Calculated properties

When PtHfSSe3 (space group P3m1, trigonal) (+3% biaxial strain in the (0001) plane) is calculated with r²SCAN+D3(BJ), the energy relative to the unstrained cell is 20.91 meV/atom and the mean in-plane stress, positive in tension is 4.732 GPa.
We ran r²SCAN+D3(BJ) on AuAlSe2 (space group I-42d) and found that its formation energy is -0.54 eV per atom.
When Ca2Zn3Se5 (space group R3m) is calculated with LMBJ, the mean electron effective mass is 0.28 electron masses.
We ran MS-PBEl on CoVSb (space group F-43m, cubic) (at 2.5 GPa) and found that its density of states within about 0.2 eV of the Fermi level is 1.015 states/eV per atom, its mean Fermi velocity is 1.266 10⁵ m/s, its spin polarisation near the Fermi level is 98.66 % and its largest spin moment on one atom is 1.361 μB.
When ZnRh3Ca2 (space group R-3m, rhombohedral) is calculated with PET-OMat-S (machine-learned potential), the lowest optical phonon at the zone centre (negative if imaginary) is 85.03 cm⁻¹.
We ran r2SCAN on BiSnIn5Sb2Te (space group P1, triclinic) and found that its volume is 36.4 Å³ per atom.
We ran r²SCAN+rVV10 on TiRuPt (space group P63/mmc) (remark: doubtful: it includes the strain energy of another functional's geometry) and found that its formation energy is -0.69 eV per atom.
When Mg6SO3Se2 (space group P1, triclinic) (+1% biaxial strain in the (100) plane) is calculated with r2SCAN (remark: without LO-TO splitting), the highest zone-center phonon frequency is 540 cm⁻¹.